Formula & Symmetry & System & Method & Length of lattice vector a [Å] & b-axis lattice constant [Å] & c-axis lattice parameter [Å] & ⟨d⟩ from the doped site to its 6 NNs [Å] & Relative change in volume per atom [%] \\
\hline
AuCu$_{7}$Sn$_{8}$ intermetallic & P2/m, #10 & As$_{\mathrm{Sn}}$ defect (site 3 of 3), 1/16 substitution & r2SCAN meta-GGA & 5.085 & 8.297 & 7.202 & 2.617 & -0.838 \\